compound  system  method  remark  length of the shortest bond from fluorine to surface zinc [Å]  maximum F–Zn bond distance to the substrate [Å]  z coordinate relative to the highest non-hydrogen atom of the slab without adsorbate [Å]
wurtzite ZnO(10$\bar{1}$0) face after fluorination to 11.9 F atoms per nm²  F atom (bonded to 2 Zn of the surface) of reacted F2 (split into 2 × F (on Zn)), at a coverage of 0.75/nm²  r2SCAN+rVV10  the surface is metastable, as it has a lower form; other products may be lower  2.00  2.06  -2.6